Computed values

Task: estimate the r2SCAN result for an In vacancy with added H near the interface of amorphous HfO2 on amorphous In2O3 (3.0 Å into the amorphous In2O3 from interface 1) (remark: one site in one model; shallow levels aren't counted; includes a wider rearrangement of the stack; a broken-symmetry spin state; its depth differs with its charge).
Answer: thermodynamically stable charge state with EF at the valence band maximum of amorphous In₂O₃ 4 e and stable charge q with the Fermi energy at the amorphous In₂O₃ conduction-band edge -2 e